Task: estimate the r2SCAN meta-GGA result for Sr on Hf's site in monoclinic HfO2 (P21/c) (net spin 0 μB at charge 0 and 1 μB at charge -1, in a metastable form at charge 0) (remark: one charge is never the lowest (negative U); the carrier changes its orbital on the way; from an extrapolated curve; such barriers missed their lab check, and real ones can be far lower).
Answer: classical capture barrier from the configuration-coordinate curves (electron capture at charge 0) 0.02 eV and Marcus capture barrier (electron capture at charge 0) 0.00 eV